Simulation summary

r2SCAN with spin–orbit coupling run on Ag2SiS3 [P21/c] finished: intrinsic charge-carrier density (ni, 900 K) = 1.1e+15 cm^-3
HSE06 with spin–orbit coupling run on O2Sc2Se [P63/mmc] finished: intrinsic charge-carrier density (ni, 900 K) = 2.9e+14 cm^-3
r2SCAN with spin–orbit coupling run on Al5P3S3 [Pmm2] finished: intrinsic charge-carrier density (ni, 900 K) = 6.3e+14 cm^-3
r2SCAN with spin–orbit coupling run on CuLa3S7Sn [P63] finished: intrinsic charge-carrier density (ni, 900 K) = 1.1e+15 cm^-3
HSE06 with spin–orbit coupling run on Ba3P3Sn [P21/c] finished: intrinsic charge-carrier density (ni, 600 K) = 2.1e+14 cm^-3
r2SCAN with spin–orbit coupling run on AuBaLaSe2Te [Cmcm] finished: intrinsic charge-carrier density (ni, 600 K) = 1.7e+14 cm^-3
HSE06 with spin–orbit coupling run on hexagonal Al4C4Si finished: intrinsic charge-carrier density (ni, 900 K) = 1.1e+15 cm^-3
r2SCAN with spin–orbit coupling run on InS3Sc [P21/m] finished: intrinsic charge-carrier density (ni, 900 K) = 6.5e+14 cm^-3
HSE06 with spin–orbit coupling run on Ca2Sb2S5 [P21/c] finished: intrinsic charge-carrier density (ni, 900 K) = 3.6e+14 cm^-3
r2SCAN with spin–orbit coupling run on Li3P7 [P212121] finished: intrinsic charge-carrier density (ni, 900 K) = 9.2e+14 cm^-3
r2SCAN with spin–orbit coupling run on InO3Ta [C2/m] finished: intrinsic charge-carrier density (ni, 900 K) = 1.1e+15 cm^-3
HSE06 with spin–orbit coupling run on CdIn4P4Se [R3m] finished: intrinsic charge-carrier density (ni, 600 K) = 7.1e+13 cm^-3